Calculations on the reaction Ru(C5H5)(CO)2* + H2 → RuH(CO)2* + CpH on amorphous SiO2 with 4.1 OH per nm², carrying the product of O-H* + RuCpEt(CO)2 → O-Ru(C5H5)(CO)2* + C2H6 (supercell area 1.45 nm², p_gas = 10 Pa) with transition-state theory on optB88-vdW//r2SCAN+rVV10 (remark: not checked against measurements; one patch of a glass that a learned potential made; other bonds change too; the precursor's own reaction is doubtful; the slab has a lower form; with estimated vibrations) yield a log10 of the net rate per site in s⁻¹, ignoring competing reactions (150 °C) of -17.1, a log10 of the net rate per site in s⁻¹, ignoring competing reactions (250 °C) of -13.1, a log10 of the net rate per site in s⁻¹, ignoring competing reactions (350 °C) of -10.4 and a log10 of the net rate per site in s⁻¹, ignoring competing reactions (450 °C) of -8.4.